Simulation summary

## hexagonal SnInCu6 in P-6m2
DFT (PBEsol) results
enthalpy of formation: -0.01 eV per atom

## tetragonal W4Ti in I4/m
HSE06 hybrid DFT results
density of electronic states g(E) within roughly 0.2 eV on either side of the Fermi level: 0.486 states/eV per atom

## Ir3Ni5Si8 in Cm, Pd substituting for Ir (6-fold site), 1 in 6
HSE06 hybrid DFT results
energy of substitution: 0.78 eV

## orthorhombic Al2Mn in Cmcm, Al-site Zn (next to 6 Al and 6 Mn), 1 in every 24 substituted
r2SCAN meta-GGA results
remark: not the ground state
cell length a: 3.733 Å
b: 12.01 Å
c lattice constant: 3.736 Å
⟨dNN⟩ (dopant site, 12-fold coordination): 2.699 Å
relative variation of the volume per atom: 0.116 %

## HfV3O8 in Cm, neutral V vacancy (site 2 of 3), 36-atom cell, from the pure elements
HSE06 hybrid DFT results
remark: doubtful: it includes the strain energy of another functional's geometry
defect formation energy: 5.67 eV

## orthorhombic VTaO5 in Pnma, vanadium-site Zn, 1 in every 4 substituted
DD-r2SCANH results
remark: doubtful
calculated largest eigenvalue gap in the neighborhood of the Fermi level: 1.595 eV

## rhombohedral In7PAs4Sb2 in R3m, neutral In monovacancy (site 3 of 7), 42-site supercell, all Δμ = 0 relative to the elemental phases
SevenNet-0 (machine-learned potential) results
defect formation energy: 0.61 eV

## hexagonal Rh6B2Sn3Bi2 in P-62m, neutral Bi monovacancy, cell size N_atoms = 26
r2SCAN meta-GGA results
density of electronic states g(E) within roughly 0.4 eV on either side of the Fermi level: 0.369 states/eV per atom

## ZnSiSb2 in I-42d, (110) surface, 10.7 Å film
DFT-LDA results
electron affinity χ: 4.65 eV

## tetragonal Sr5Ge2Si in I4/mcm, Si-site Pb, 1 in every 4 substituted
r2SCAN meta-GGA results
energy of substitution: -1.06 eV

## orthorhombic Hf2B3 (100) in Cmcm, 3.4 Å thick
r2SCAN meta-GGA results
density of electronic states g(E) within roughly 0.2 eV on either side of the Fermi level: 0.426 states/eV per atom

## orthorhombic MnInScSe3 (110) in Cmcm, 11.1 Å thick
DFT (PBEsol) results
remark: not the ground state
avg. NN distance rNN: 2.553 Å
slab thickness d between the centres of the outermost atoms: 10.37 Å
shortest interatomic distance: 2.358 Å

## trigonal CrLiRb2Br6 (10-10) in P-3m1, 12.6 Å thick
r2SCAN+rVV10 results
ionisation energy: 5.97 eV

## Rh7Al in Fm-3m, Au substituting for Rh (next to 2 Al and 10 Rh), 1 in 28
DFT (PBEsol) results
density of electronic states g(E) within roughly 0.4 eV on either side of the Fermi level: 0.998 states/eV per atom

## tetragonal SnCd4Se5 (100) in I4/mmm, 8.1 Å thick
DFT (PBEsol) results
ionisation energy: 5.21 eV

## tetragonal Ag2BeI4 (101) in I-42m, 16.7 Å thick
HSE06 hybrid DFT results
avg. NN distance rNN: 2.525 Å
slab thickness d between the centres of the outermost atoms: 15.45 Å
shortest interatomic distance: 2.368 Å

## KBH4 in P42/nmc, (001) surface, 16.3 Å film
DFT (PBEsol) results
E_surf: 0.12 J/m2

## monoclinic Ni7Pt2Co2 (110) in C2/m, 9.7 Å thick
optPBE-vdW results
calculated E_gap: 0.00 eV

## hexagonal Ga3MnY2 in P63/mmc
r2SCAN meta-GGA results
cell length a: 5.595 Å
c lattice constant: 8.587 Å
crystallographic density Dx: 6.305 g/cm^3
avg. NN distance rNN: 2.829 Å
shortest interatomic distance: 2.697 Å

## monoclinic Al2Ga3InMn6 in Cm
PBEsol+DMFT results
calculated E_gap: 0.00 eV

## Mg2Ni3B in R-3m, neutral B interstitial, 24-atom cell, from the pure elements
HSE06 hybrid DFT results
remark: doubtful: it includes the strain energy of another functional's geometry
defect formation energy: 0.54 eV

## Ti2AlC MAX phase in P63/mmc, Ru substituting for Ti, 1 in 16
r2SCAN+rVV10 results
density of electronic states g(E) within roughly 0.4 eV on either side of the Fermi level: 0.425 states/eV per atom

## tetragonal PdPt6Mo in P4/mmm, neutral Mo monovacancy, 32-site supercell, all Δμ = 0 relative to the elemental phases
SevenNet-0 (machine-learned potential) results
defect formation energy: 2.27 eV

## monoclinic Zn3SSe2 in Cc
vdW-DF-cx results
remark: doubtful: it includes the strain energy of another functional's geometry
enthalpy of formation: -0.71 eV per atom

## SrMnRhGe2 in I-4m2, (100) surface, 4.1 Å film
PBEsol+DMFT results
max. long-lived d moment (PM state): 3.673 Bohr magnetons
maximum short-time (τ = 0) d-shell moment: 3.786 Bohr magnetons

## tetragonal InAg8 (100) in I4/mmm, 13.0 Å thick
vdW-DF2 results
density of electronic states g(E) within roughly 0.2 eV on either side of the Fermi level: 0.294 states/eV per atom

## monoclinic NiIrCa in C2/m, neutral Ir monovacancy, 36-site supercell, all Δμ = 0 relative to the elemental phases
DFT (PBEsol) results
defect formation energy: 1.89 eV

## tetragonal V5Se4 in I4/m
r2SCAN meta-GGA results
density of electronic states g(E) within roughly 0.4 eV on either side of the Fermi level: 0.712 states/eV per atom

## trigonal ordered Cd0.5Zn0.5S0.375Se0.625 in P3m1
DFT (PBEsol) results
enthalpy of formation: -0.63 eV per atom

## tetragonal Co2NiS4 in I41/amd, Ni-site Ga, 1 in every 4 substituted
r2SCAN meta-GGA results
density of electronic states g(E) within roughly 0.4 eV on either side of the Fermi level: 0.500 states/eV per atom

## rhombohedral NiCoIn2Sb2 in R3m
vdW-DF-C09 results
remark: doubtful: it includes the strain energy of another functional's geometry
enthalpy of formation: -0.03 eV per atom

## monoclinic ordered MoS0.75Se0.5Te0.75 in Pm, neutral antisite S on the Te sublattice (site 3 of 3), 24-site supercell, all Δμ = 0 relative to the elemental phases
TM results
remark: doubtful: it includes the strain energy of another functional's geometry
defect formation energy: -0.78 eV